Formula	Space group	Case	experimental value	Theory	Remark	Result
Hf4Mn	I4/m	-	-	HSE06	-	DOS within ~0.2 eV of E_F 0.638 states/eV per atom
YSH	P-6m2	-	-	SevenNet-l3i5 (machine-learned potential)	-	E_form -1.54 eV atom⁻¹
WTiSiC3	No. 156	-	-	PBEsol	-	DOS within ~0.2 eV of E_F 0.378 states/eV per atom; C11 342.0 GPa; C12 145.9 GPa; C13 131.8 GPa; C33 400.8 GPa; C44 -3.80 GPa
2H-CsNiF3	-	collinear AFM, moments changing sign from one (0001) plane to the next	CsNiF3 (phase not stated): saturation moment per atom = 0.12 μB (4.2 K, not the form ordering near 2.7 K)	PBEsol+U	-	net magnetic moment μ 0.00 μ_B/atom
BaPt2P	I41/amd	+4.5% biaxial strain in the (110) plane	-	r2SCAN	-	volume per atom 26.9 A^3/atom
Gd6CoTe2	No. 189	uniaxially strained by -3% along [0001]	-	PBEsol	-	net magnetic moment μ 4.95 μ_B/atom
PtCoSn	No. 12	-	-	PBEsol	-	lowest zone-center optical phonon frequency (negative if imaginary) 75.51 cm⁻¹
BaPdSiGe2	I4mm	+0.75% biaxial strain in the (001) plane	-	r2SCAN	-	volume per atom 21.3 A^3/atom
NaLaZr2O6	No. 123	-	-	SCAN	doubtful	electron band mass 0.61 m_0
K2TeI6	No. 87	-	-	WC	doubtful: it includes the strain energy of another functional's geometry	E_form -0.94 eV atom⁻¹
LaYO3	No. 74	-	-	MACE-MPA-0 (machine-learned potential)	-	E_form -3.59 eV atom⁻¹
HfAgSi2	No. 129	cell parameters taken from HfCuSi2	-	PBEsol	-	C33 270.9 GPa; C44 110.8 GPa; Voigt-Reuss-Hill Poisson ratio ν_VRH 0.285; longitudinal sound velocity v_l (polycrystalline) 5.885 km/s; polycrystalline transverse sound velocity 3.228 km/s; θ_D from elastic constants 436.6 K